Calculated properties

## TaCo in Pm-3m, no. 221
TPSS results
remark: not the ground state
density of states N(E) averaged over approximately EF ± 0.2 eV: 0.443 states/eV per atom
average Fermi velocity: 4.236 10⁵ m/s
electron spin polarization in an energy window around EF: 41.54 %
maximum spin magnetic moment on a single atom: 1.551 μ_B

## ordered In0.5Al0.5P0.75Sb0.25 in Pmm2, no. 25
GGA-PBEsol results
transverse acoustic velocity vT in polycrystalline form: 2.813 km s⁻¹
Debye temperature ΘD from the average sound velocity: 320.4 K

## MgAgZn in I4mm, on the lattice of MgRhZn
rSCAN results
calculated band gap Eg: 0.00 eV

## La6SbAs2Te3 in C2/m, no. 12
PET-MAD-S 1.6 (machine-learned potential) results
bulk elastic modulus: 57 GPa

## AgCu2PS4 in Pmn21, no. 31, +2.4% uniaxial strain along [010], other dimensions held
r²SCAN results
lowest optical phonon frequency at Γ (imaginary shown as negative): 40.03 cm⁻¹
average electronic part of the relative permittivity: 7.791
long-wavelength index of refraction (isotropic average): 2.791

## Hf3Ni6Zn2Ga in Immm, no. 71
GGA-PBEsol results
remark: without LO-TO splitting
highest optical phonon frequency at Γ: 211 cm⁻¹

## InAuNiSn in P3m1, +1.5% biaxial strain in the (11-20) plane, other dimensions held
GGA-PBEsol results
remark: doubtful
E_strain: 6.436 meV atom⁻¹

## BaSrAuP in F-43m, no. 216
PBEsol+D3(BJ) results
calculated band gap Eg: 0.46 eV